## Cu3InNi2 [P6/mmm, No. 191]
r2SCAN results
In 5p orbital occupancy per atom: 2.4
DOS-weighted average of E − E_F over occupied In 5p states: -3.74 eV

## Co4CuFeSe8 [F-43m, No. 216]
r2SCAN results
Se 4p orbital occupancy per atom: 4.5
Se 4p-band center vs. VBM (occupied states): -3.66 eV

## Ba3ZrNb5O12 [P4/nmm]
r2SCAN results
Ba 5p orbital occupancy per atom: 5.9
DOS-weighted average of E − E_F over occupied Ba 5p states: -13.93 eV
Zr 4d orbital occupancy per atom: 1.9
DOS-weighted average of E − E_F over occupied Zr 4d states: -5.98 eV
Nb 4d orbital occupancy per atom: 3.3
DOS-weighted average of E − E_F over occupied Nb 4d states: -4.05 eV

## ZnSc2VO6 [P1]
r²SCAN+U results
Zn 3d orbital occupancy per atom: 9.9
Zn 3d-band center vs. VBM (occupied states): -5.68 eV
Sc 3d orbital occupancy per atom: 1.2
Sc 3d-band center vs. VBM (occupied states): -4.08 eV
V 3d orbital occupancy per atom: 2.9
V 3d-band center vs. VBM (occupied states): -3.52 eV

## C26H18Br2Cl2CuN4O6S2 [P-1, No. 2]
r²SCAN+rVV10 results
N 2p orbital occupancy per atom: 3.5
N 2p-band center vs. VBM (occupied states): -5.81 eV
H 1s orbital occupancy per atom: 0.7
H 1s-band center vs. VBM (occupied states): -6.58 eV
Cu 3d orbital occupancy per atom: 9.3
Cu 3d-band center vs. VBM (occupied states): -2.74 eV

## Ba2FeO6W [Immm, No. 71]
r²SCAN+U results
Ba 5p orbital occupancy per atom: 5.9
Ba 5p-band center vs. VBM (occupied states): -12.07 eV
Fe 3d orbital occupancy per atom: 6.1
Fe 3d-band center vs. VBM (occupied states): -3.67 eV
W 5d orbital occupancy per atom: 3.0
W 5d-band center vs. VBM (occupied states): -5.61 eV

## CeRu4Sn6 [I-42m, No. 121]
r2SCAN results
Sn 5s orbital occupancy per atom: 1.4
DOS-weighted average of E − E_F over occupied Sn 5s states: -7.30 eV
Sn 5p orbital occupancy per atom: 2.4
DOS-weighted average of E − E_F over occupied Sn 5p states: -2.80 eV

## C12H12Eu2O16 [P-1, No. 2]
r²SCAN+rVV10 results
Eu 5d orbital occupancy per atom: 1.1
Eu 5d-band center vs. VBM (occupied states): -3.74 eV
Eu 4f orbital occupancy per atom: 6.2
Eu 4f-band center vs. VBM (occupied states): -0.92 eV
H 1s orbital occupancy per atom: 0.5
H 1s-band center vs. VBM (occupied states): -6.46 eV

## CoNiRh [P21/m, No. 11]
r2SCAN results
Co 3d orbital occupancy per atom: 7.7
DOS-weighted average of E − E_F over occupied Co 3d states: -2.99 eV
Ni 3d orbital occupancy per atom: 8.8
DOS-weighted average of E − E_F over occupied Ni 3d states: -2.31 eV
Rh 4d orbital occupancy per atom: 8.3
DOS-weighted average of E − E_F over occupied Rh 4d states: -3.10 eV

## Cr2O8Zr [Pmn21, No. 31]
r2SCAN results
Cr 3d orbital occupancy per atom: 3.8
Cr 3d-band center vs. VBM (occupied states): -3.59 eV
Zr 4d orbital occupancy per atom: 1.6
Zr 4d-band center vs. VBM (occupied states): -3.09 eV
O 2p orbital occupancy per atom: 4.6
O 2p-band center vs. VBM (occupied states): -2.04 eV

## AsMgPd3 [C2/m, No. 12]
r2SCAN results
Pd 4d orbital occupancy per atom: 9.4
DOS-weighted average of E − E_F over occupied Pd 4d states: -3.03 eV
As 4s orbital occupancy per atom: 1.7
DOS-weighted average of E − E_F over occupied As 4s states: -11.31 eV
As 4p orbital occupancy per atom: 3.6
DOS-weighted average of E − E_F over occupied As 4p states: -4.09 eV

## ZnCr3O(PO4)3 [P21/m]
r²SCAN+U results
Zn 3d orbital occupancy per atom: 10
Zn 3d-band center vs. VBM (occupied states): -6.67 eV
Cr 3d orbital occupancy per atom: 4.0
Cr 3d-band center vs. VBM (occupied states): -2.91 eV
P 3p orbital occupancy per atom: 1.0
P 3p-band center vs. VBM (occupied states): -6.83 eV

## Sr4BiP2 [I-42d]
r²SCAN+rVV10 results
Bi 6s orbital occupancy per atom: 1.8
DOS-weighted average of E − E_F over occupied Bi 6s states: -9.71 eV
Bi 6p orbital occupancy per atom: 4.7
DOS-weighted average of E − E_F over occupied Bi 6p states: -0.95 eV
P 3p orbital occupancy per atom: 4.8
DOS-weighted average of E − E_F over occupied P 3p states: -0.98 eV

## IrLiO6Sr3 [C2/c, No. 15]
r2SCAN results
Ir 5d orbital occupancy per atom: 6.3
Ir 5d-band center vs. VBM (occupied states): -4.55 eV
O 2p orbital occupancy per atom: 5.1
O 2p-band center vs. VBM (occupied states): -3.17 eV

## FePt6V [P4/mmm, No. 123]
r2SCAN results
V 3d orbital occupancy per atom: 3.7
DOS-weighted average of E − E_F over occupied V 3d states: -2.35 eV
Fe 3d orbital occupancy per atom: 6.3
DOS-weighted average of E − E_F over occupied Fe 3d states: -4.32 eV
Pt 5d orbital occupancy per atom: 9.0
DOS-weighted average of E − E_F over occupied Pt 5d states: -3.82 eV

## K2MoO2S2 [C2/c, No. 15]
r²SCAN+rVV10 results
S 3p orbital occupancy per atom: 4.7
S 3p-band center vs. VBM (occupied states): -1.49 eV

## Cu2Sc3 [P4/mbm, No. 127]
r2SCAN results
Sc 3d orbital occupancy per atom: 1.9
DOS-weighted average of E − E_F over occupied Sc 3d states: -1.41 eV
Cu 3d orbital occupancy per atom: 9.7
DOS-weighted average of E − E_F over occupied Cu 3d states: -3.42 eV

## C21H21NO [P1, No. 1]
r²SCAN+rVV10 results
N 2p orbital occupancy per atom: 3.1
N 2p-band center vs. VBM (occupied states): -5.43 eV

## MgNiSi [Pnma]
r2SCAN results
Ni 3d orbital occupancy per atom: 9.0
DOS-weighted average of E − E_F over occupied Ni 3d states: -2.59 eV
Si 3p orbital occupancy per atom: 3.6
DOS-weighted average of E − E_F over occupied Si 3p states: -3.79 eV

## Rh6Sn4B [P63/mmc]
r2SCAN results
Rh 4d orbital occupancy per atom: 8.4
DOS-weighted average of E − E_F over occupied Rh 4d states: -2.79 eV
Sn 5s orbital occupancy per atom: 1.4
DOS-weighted average of E − E_F over occupied Sn 5s states: -8.02 eV
Sn 5p orbital occupancy per atom: 2.4
DOS-weighted average of E − E_F over occupied Sn 5p states: -3.75 eV

## CeNORb [R3m, No. 160]
r2SCAN results
O 2p orbital occupancy per atom: 4.9
O 2p-band center vs. VBM (occupied states): -2.39 eV
N 2p orbital occupancy per atom: 4.0
N 2p-band center vs. VBM (occupied states): -0.65 eV

## NbInSb [Fddd]
r2SCAN results
Sb 5s orbital occupancy per atom: 1.6
DOS-weighted average of E − E_F over occupied Sb 5s states: -9.34 eV
Sb 5p orbital occupancy per atom: 3.2
DOS-weighted average of E − E_F over occupied Sb 5p states: -2.99 eV

## As3La2PdPt4 [P-4m2, No. 115]
r2SCAN results
Pt 5d orbital occupancy per atom: 8.9
DOS-weighted average of E − E_F over occupied Pt 5d states: -3.65 eV
As 4s orbital occupancy per atom: 1.6
DOS-weighted average of E − E_F over occupied As 4s states: -12.03 eV
As 4p orbital occupancy per atom: 3.5
DOS-weighted average of E − E_F over occupied As 4p states: -4.56 eV

## O8S2ScTl [P-3m1, No. 164]
r2SCAN results
Tl 6s orbital occupancy per atom: 2.0
Tl 6s-band center vs. VBM (occupied states): -1.70 eV
Tl 6p orbital occupancy per atom: 0.4
Tl 6p-band center vs. VBM (occupied states): -3.25 eV
Sc 3d orbital occupancy per atom: 1.2
Sc 3d-band center vs. VBM (occupied states): -4.13 eV